First-principles data

- tetragonal CoRu₃Mn (#107), on the lattice of MnFe3Co: DFT-PBEsol calculated band gap 0.0 eV
- cubic YAgRb₂F₆ (#225), on the lattice of Rb2KYF6: B3LYP calculated band gap 5.2 eV
- tetragonal ZnNi₂Ti₃ (#123), +1.5% shear strain between [001] and [110]: DFT-PBEsol calculated band gap 0.0 eV
- rhombohedral ScGe₂BiTe₅ (#160): DFT-HSE06 calculated band gap 0.3 eV
- triclinic C₁₀H₇F₂N₃O (#2), at 1 GPa: HSE03 calculated band gap 4.0 eV
- hexagonal BiAuCa (#186), -1.5% biaxial strain in the (0001) plane: DFT (LDA) calculated band gap 0.0 eV
- rhombohedral Ni₃PtCa₂ (#166): DFT-PBEsol calculated band gap 0.0 eV
- rhombohedral AlBN₂ (#160), on the lattice of GaBN2: QSGW calculated band gap 5.3 eV
- K3WO4F (P-43m): DFT-r2SCAN calculated band gap 5.1 eV
- orthorhombic Pd₃BaGe (#74): r²SCAN-L calculated band gap 0.0 eV
- monoclinic MnCr₂ (#12), +3% biaxial strain in the (010) plane: DFT-PBEsol calculated band gap 0.0 eV
- tetragonal Na₂H₄BO₄Cl (#129): DFT-HSE06 calculated band gap 6.7 eV
- monoclinic zirconium triselenide (ZrSe₃) (#11), +3% biaxial strain in the (001) plane: GFN1-xTB (tight binding) calculated band gap 0.4 eV [measured: unstrained ZrSe3 (ZrSe3 type, P21/m): optical gap 1.25 eV]
- Ca3SO6 (R-3): WC calculated band gap 3.8 eV
- B-tantalum pentoxide (#15), -2% biaxial strain in the (100) plane: MS2 calculated band gap 3.3 eV [measured: unstrained Ta2O5 (phase not stated): band gap 3.9 eV]
- Sc3Hf2N4 (R-3m), -1% uniaxial strain along [0001]: DFT-HSE06 calculated band gap 0.0 eV
- SiN2 (Pa-3), -2.4% uniaxial strain along [001]: HSE12 calculated band gap 7.4 eV
- C8H6N2O2Te4 (P-1): HSE06+D3(BJ) calculated band gap 0.0 eV
- K2CaCl4 (I4/mmm), on the lattice of K2CaBr4: TPSS calculated band gap 4.8 eV
- tetragonal Ga₄Fe₅Mn (#123), +3.38% shear strain between [100] and [001]: DFT-HSE06 calculated band gap 0.0 eV
- rhombohedral LuSiO (#166): DFT-HSE06 calculated band gap 1.3 eV
- tetragonal Al₃Cu₂Co (#123): DFT-r2SCAN calculated band gap 0.0 eV
- tetragonal Ni₂SrBa₃Sb₂O₁₂ (#115): DFT-HSE06 calculated band gap 0.0 eV
- alpha-strontium metasilicate (#15), -1.2% uniaxial strain along [010]: B3PW91 calculated band gap 6.8 eV